Calculated properties

## P vacancy near the HfO2/In-terminated InP(001) interface, 4.9 Å into the InP from interface 2, the lower cation-terminated (001) face of InP against HfO2, at a site bonded to 4 In
HISS results
remark: one site in one model; one charge is only metastable; the same calculation in HSE06 missed its lab check
(-1/-2) charge transition level above the VBM of InP: 1.97 eV